First-principles data

Crystal	Symmetry	System	Functional	Remark	Surface energy per unit area [J m-2]
(101) Bi$_{24}$PdSb$_{7}$S$_{48}$ surface	P1	-	r2SCAN+rVV10	may be polar	0.40
(201) Nb$_{6}$IrGa surface	Pm$\bar{3}$	-	r²SCAN	-	2.57
(511) CaO$_{2}$ surface	Pa$\bar{3}$	-	r²SCAN	may be polar	0.94
As4S4	C2/c	(110) surface	r2SCAN+rVV10	-	0.16
(111) NaZn$_{2}$F$_{5}$ surface	Cmcm	-	r2SCAN+rVV10	-	0.66
(001) Ca$_{2}$V$_{2}$O$_{7}$ surface	P$\bar{1}$	another cut	r²SCAN	-	0.63
(112) Ba$_{4}$Sb$_{2}$O surface	I4mm	-	r²SCAN	-	0.55
Y6FeSb2	P-62m	(10-10) surface	r²SCAN	-	0.89
(100) γ-Mg$_{2}$GeO$_{4}$ surface	-	-	r²SCAN	-	1.66
NiOsSb4	C2/m	(110) surface, another cut, no spin	r2SCAN+rVV10	-	1.08
(321) Nb$_{3}$Pd surface	Pm$\bar{3}$n	-	r²SCAN	-	2.48
(001) SrCu$_{2}$GeS$_{4}$ surface	I$\bar{4}$2m	-	r2SCAN+rVV10	may be polar	1.03
(100) In$_{2}$Te$_{2}$S surface	Imm2	-	r²SCAN	-	0.33
Fe2TiAl	Fm-3m	(111) surface	r²SCAN	-	2.23
(011) Al$_{16}$Ti$_{7}$RuO$_{40}$ surface	Fmm2	-	r²SCAN	-	1.06
(021) AgSn$_{2}$Sb$_{3}$ surface	Cc	-	r²SCAN	-	0.42